First-principles data

r²SCAN ΔSCF run on amorphous indium gallium zinc oxide with an atomic ratio of In:Ga:Zn = 1:3:6, Zn atom (neighbours O at 1.81, 1.89 and 2.01 Å; nearest metal Zn at 2.70 Å; 2.38 Å from the defect) at an O vacancy (charge +2; the missing O was bonded to 4 Zn; nearest metals Zn at 2.4 Å, Zn at 2.8 Å, Zn at 3.0 Å, Zn at 3.1 Å and Ga at 3.6 Å) (remark: not checked against measurements; a learned potential made the glass; includes a lasting rearrangement of the glass; without the cell's charged background, about 0.2 eV higher per unit of positive charge) finished: Zn 2p chemical shift in binding energy, referenced to the average of all Zn sites in the defect-free film = 1.35 eV